{"formula": "MgZn7S6Se2", "sg": "P3m1", "case": "+1.5% biaxial strain in the (0001) plane", "xc": "PET-OMat-S (machine-learned potential)", "strain energy Es [meV/atom]": 3.789, "mean in-plane stress σ∥ (positive = tensile) [GPa]": 1.852}
{"formula": "orthorhombic Hf₂CN", "sg": "Pmmn, No. 59", "case": "-1.6% isotropic strain within the (100) plane", "xc": "PET-MAD-S 1.6 (machine-learned potential)", "strain energy Es [meV/atom]": 9.514, "mean in-plane stress σ∥ (positive = tensile) [GPa]": -8.071}
{"formula": "orthorhombic ZnSnPAs", "sg": "Pmm2, No. 25", "case": "-0.5% axial strain in the [010] direction", "xc": "DFT (PBE)", "strain energy Es [meV/atom]": 0.196, "longitudinal stress in uniaxial tension (+) or compression (−) [GPa]": -0.476}
{"formula": "cubic ZnCd₃O₄", "sg": "P4̄3m, No. 215", "case": "+2.25% axial strain in the [001] direction", "xc": "DFT (r2SCAN)", "strain energy Es [meV/atom]": 0.624, "longitudinal stress in uniaxial tension (+) or compression (−) [GPa]": 0.652}
{"formula": "3C-silicon carbide", "case": "+2% axial strain in the [001] direction", "xc": "MACE-MPA-0 (machine-learned potential)", "strain energy Es [meV/atom]": 3.228, "longitudinal stress in uniaxial tension (+) or compression (−) [GPa]": 4.979}
{"formula": "trigonal titanium dioxide", "sg": "P3₂21, No. 154", "case": "-1.5% isotropic strain within the (0001) plane", "xc": "DFT (PBEsol)", "strain energy Es [meV/atom]": 1.972, "mean in-plane stress σ∥ (positive = tensile) [GPa]": -0.977}
{"formula": "TaNbS₂Se₂", "case": "freestanding sheet, -2% uniaxial strain along the shortest lattice vector", "xc": "PET-OMat-S (machine-learned potential)", "strain energy Es [meV/atom]": 3.043, "2D uniaxial stress σ (positive in tension) [N/m]": -1.472}
{"formula": "monoclinic zinc hexafluorostannate", "sg": "Pm, No. 6", "case": "-1.5% isotropic strain within the (100) plane", "xc": "DFT (PBE)", "strain energy Es [meV/atom]": 2.474, "mean in-plane stress σ∥ (positive = tensile) [GPa]": -1.934}
{"formula": "GST124", "case": "freestanding sheet, uniaxial strain of -0.5% in the sheet plane, transverse to the shortest primitive vector", "xc": "rSCAN", "strain energy Es [meV/atom]": 0.127, "2D uniaxial stress σ (positive in tension) [N/m]": -0.428}
{"formula": "trigonal MgZn₃O₄", "sg": "P3m1, No. 156", "case": "-0.8% axial strain in the [11̄00] direction", "xc": "rigid-ion Morse (force field)", "strain energy Es [meV/atom]": 0.230, "longitudinal stress in uniaxial tension (+) or compression (−) [GPa]": -0.784}
{"formula": "FeSi-type cobalt monosilicide", "case": "+2.4% biaxial strain parallel to (111), zero out-of-plane strain", "xc": "DFT (PBEsol)", "strain energy Es [meV/atom]": 19.89, "mean in-plane stress σ∥ (positive = tensile) [GPa]": 12.01}
{"formula": "h-BN", "sg": "P63/mmc", "case": "-0.75% biaxial strain in the (0001) plane", "xc": "DFT-LDA", "strain energy Es [meV/atom]": 3.742, "mean in-plane stress σ∥ (positive = tensile) [GPa]": -8.932}
{"formula": "Zn₂PBr", "case": "freestanding sheet, εxx = +1.5%, other strain components zero, x ∥ shortest lattice vector", "xc": "r²SCAN+D3(BJ)", "strain energy Es [meV/atom]": 1.663, "2D uniaxial stress σ (positive in tension) [N/m]": 1.055}
{"formula": "cubic hafnium silicate", "sg": "F4̄3m, No. 216", "case": "-0.75% isotropic strain within the (001) plane", "xc": "DFT (PBE)", "strain energy Es [meV/atom]": 0.644, "mean in-plane stress σ∥ (positive = tensile) [GPa]": -0.566}
{"formula": "monoclinic potassium hexachlorostannate", "sg": "P2₁/c, No. 14", "case": "+0.8% isotropic strain within the (010) plane", "xc": "DFT (PBEsol)", "strain energy Es [meV/atom]": 0.111, "mean in-plane stress σ∥ (positive = tensile) [GPa]": 0.124}
{"formula": "orthorhombic La₂TiO₅", "sg": "Pnma, No. 62", "case": "+2.4% strain along [100], no Poisson relaxation", "xc": "DFT (PBEsol)", "strain energy Es [meV/atom]": 4.699, "longitudinal stress in uniaxial tension (+) or compression (−) [GPa]": 4.172}
{"formula": "orthorhombic Pb₁₁Bi", "sg": "Pmm2, No. 25", "case": "+1.6% axial strain in the [001] direction", "xc": "optB88-vdW", "remark": "doubtful: the k-mesh, or the interpolation on it, may be too coarse", "strain energy Es [meV/atom]": 1.343, "longitudinal stress in uniaxial tension (+) or compression (−) [GPa]": 0.723}
{"formula": "orthorhombic TaNbO₅", "sg": "Pmm2, No. 25", "case": "-0.5% axial strain in the [001] direction", "xc": "SevenNet-0+D3(BJ) (machine-learned potential)", "remark": "doubtful", "strain energy Es [meV/atom]": 0.288, "longitudinal stress in uniaxial tension (+) or compression (−) [GPa]": -1.431}
{"formula": "molybdenum trichloride", "case": "freestanding sheet, biaxial in-plane strain ε = +3.6%", "xc": "MACE-MPA-0 (machine-learned potential)", "strain energy Es [meV/atom]": 5.682, "mean normal membrane stress (tension positive) [N/m]": 0.677}
{"formula": "In5P4As", "sg": "R3m", "case": "-1.5% biaxial strain in the (0001) plane", "xc": "MACE-MPA-0 (machine-learned potential)", "strain energy Es [meV/atom]": 4.974, "mean in-plane stress σ∥ (positive = tensile) [GPa]": -1.981}
{"formula": "tetragonal La₂Sb", "sg": "I4/mmm, No. 139", "case": "+1% isotropic strain within the (001) plane", "xc": "PET-OMat-S (machine-learned potential)", "strain energy Es [meV/atom]": 1.561, "mean in-plane stress σ∥ (positive = tensile) [GPa]": 0.740}
{"formula": "WMoS₄", "case": "freestanding sheet, biaxial in-plane strain ε = +2.25%", "xc": "Stillinger-Weber (force field)", "strain energy Es [meV/atom]": 12.20, "mean normal membrane stress (tension positive) [N/m]": 2.910}
{"formula": "orthorhombic indium(I) bromide", "sg": "Cmcm, No. 63", "case": "+2% strain along [100], no Poisson relaxation", "xc": "DFT-LDA", "strain energy Es [meV/atom]": 0.796, "longitudinal stress in uniaxial tension (+) or compression (−) [GPa]": 0.731}
{"formula": "orthorhombic La₂Se₂HI", "sg": "Pmm2, No. 25", "case": "+1% isotropic strain within the (100) plane", "xc": "DFT (PBEsol)", "strain energy Es [meV/atom]": 1.166, "mean in-plane stress σ∥ (positive = tensile) [GPa]": 0.722}
{"formula": "Cd4S2SeTe", "sg": "R3m", "case": "+1% biaxial strain in the (0001) plane", "xc": "DFT (PBEsol)", "strain energy Es [meV/atom]": 1.248, "mean in-plane stress σ∥ (positive = tensile) [GPa]": 0.859}
{"formula": "monoclinic MgSnGe₂Sb₄", "sg": "Cm, No. 8", "case": "-1.5% axial strain in the [010] direction", "xc": "DFT-LDA", "remark": "doubtful", "strain energy Es [meV/atom]": 2.321}
{"formula": "Si3CGe2", "sg": "P3m1", "case": "-3% biaxial strain in the (0001) plane", "xc": "SevenNet-0 (machine-learned potential)", "strain energy Es [meV/atom]": 11.74, "mean in-plane stress σ∥ (positive = tensile) [GPa]": -3.488}
{"formula": "tetragonal tungsten trioxide", "sg": "P4/ncc, No. 130", "case": "+2.4% isotropic strain within the (001) plane", "xc": "MACE-MPA-0 (machine-learned potential)", "remark": "doubtful", "strain energy Es [meV/atom]": 17.67, "mean in-plane stress σ∥ (positive = tensile) [GPa]": 9.413}
{"formula": "NiCu2Al", "sg": "Cmmm", "case": "-3% biaxial strain in the (010) plane", "xc": "EAM (force field)", "remark": "doubtful: it relaxed to a cell whose proportions differ from the given one's by over 8%", "strain energy Es [meV/atom]": 5.982, "mean in-plane stress σ∥ (positive = tensile) [GPa]": -2.922}
{"formula": "BiYO2Te", "sg": "I4mm", "case": "+2.4% uniaxial strain along [100], other dimensions held", "xc": "PET-OMat-S+D3(BJ) (machine-learned potential)", "strain energy Es [meV/atom]": 8.475, "longitudinal stress in uniaxial tension (+) or compression (−) [GPa]": 4.850}
{"formula": "monoclinic GeSi₂", "sg": "C2/m, No. 12", "case": "-3% isotropic strain within the (001) plane", "xc": "Tersoff (force field)", "strain energy Es [meV/atom]": 20.93, "mean in-plane stress σ∥ (positive = tensile) [GPa]": -5.491}
{"formula": "tetragonal Hf₂RuNi", "sg": "P4/mmm, No. 123", "case": "+2% isotropic strain within the (001) plane", "xc": "DFT (PBE)", "remark": "doubtful", "strain energy Es [meV/atom]": 11.84}